| Crystal | Case | Theory | Remark | Result |
|---|---|---|---|---|
| a bilayer of H-WSeTe (Se-W-Te from the bottom) in AbA BaB stacking | sites lettered from the bottom, anions in capitals | LDA | not checked against measurements | interlayer spacing d (between the facing atomic planes) 3.171 Å; electrostatic potential step Δφ across the slab (vacuum above minus below) 1238.4 mV; rigid-layer shear mode frequency 17.8 cm⁻¹; layer-breathing mode (LBM) frequency for rigid layers 26.8 cm⁻¹ |
| bilayer of GaSe-type GaInSe2 (Se-Ga-In-Se from the bottom) on ZrSe2 in AbC AccA stacking | site letters run upward, cations lowercase and anions uppercase, layers constrained to equal in-plane lattice constants | rev-vdW-DF2 | not checked against measurements; sensitive to the choice of valence shells | interlayer spacing d (between the facing atomic planes) 3.095 Å |